Within r²SCAN+rVV10, the reaction aniline → NHPh* + H* (by N-H scission) on bare (111) face of iridium (1.02 nm² periodic slab model) is found to have a q_Bader of the reacting Ir atom at the transition state of 0.17 e, a q_Bader of the reacting N atom at the transition state of -1.02 e and a q_Bader of the reacting H atom at the transition state of 0.18 e.